Computed values

* triclinic C12H14CuF3O2 (P-1): r2SCAN+rVV10 shifted to the HSE06 gap lowest photon energy with direct absorption coefficient α_dir ≥ 1 μm⁻¹ 3.51 eV, computed optical absorption onset relative to Eg 0.06 eV, lowest photon energy with direct absorption coefficient α_dir ≥ 10 μm⁻¹ 4.28 eV, α at 589 nm (direct transitions only) 0.00 per μm, photovoltaic efficiency limit of a 0.5 μm film from direct optical transitions 1.1 %
* tetragonal In4Ti2Sc (I4/mmm): r2SCAN meta-GGA maximum local spin magnetic moment μ_spin within a sphere 0.90 Bohr magnetons
* trigonal ScY2S3 (P-3m1): r2SCAN meta-GGA plasma frequency 6.11 eV, square root of the mean-square Fermi velocity 7.73 ×10⁵ m/s, ρλ 10.8 ×10⁻¹⁶ Ω m², smallest principal plasma frequency 6.01 eV, ωp,max 6.31 eV, electrical resistivity times electron mean free path (ρ·λ) for transport along the best axis 10.5 ×10⁻¹⁶ Ω m²
* tetragonal IrFe (I4_1/amd): r2SCAN meta-GGA interband imaginary permittivity ε″ at 3 eV 22, interband imaginary permittivity ε″ at 5 eV 7.9
* rhombohedral Pb2LiNaBr6 (R3): r2SCAN+rVV10 heat of formation -1.31 eV atom⁻¹
* monoclinic HoDyK2Se4 (P2/m): HSE06 hybrid DFT (remark: 4f levels left out) computed smallest direct gap 2.71 eV
* Ti4Ru3Ir (Pmmm), 193Ir Mössbauer spectrum: r2SCAN meta-GGA Ir Mössbauer isomer shift with respect to iridium metal 1.47 mm/s
* tetragonal AlGa4IrY (P4/mmm): r2SCAN meta-GGA interband imaginary permittivity ε″ at 3 eV 14, interband imaginary permittivity ε″ at 5 eV 12
* monoclinic Mg3SrSi2 (C2/m): r2SCAN meta-GGA Mg–Si nearest-neighbor distance 2.63 Å, Sr–Si nearest-neighbor distance 3.33 Å
* orthorhombic CrWHf (Imma): r2SCAN meta-GGA occupation n_5d per Hf atom 3.0, band center ε_5d − EF of occupied Hf states -1.85 eV, occupation n_5d per W atom 5.0, band center ε_5d − EF of occupied W states -2.37 eV, occupation n_3d per Cr atom 5.1, band center ε_3d − EF of occupied Cr states -1.79 eV
* MgIn3Sn2 (Cmmm): r2SCAN meta-GGA D(EF) 0.43 per eV per atom
* orthorhombic Bi3Ba4O11 (Amm2): r2SCAN meta-GGA electric field gradient Vzz at Ba -11.2 ×10²¹ V/m², electric field gradient asymmetry η at the barium nucleus 0.39, absolute value of the nuclear quadrupole coupling constant of barium 64.0 MHz, max. NQR freq. (Ba) 32.8 MHz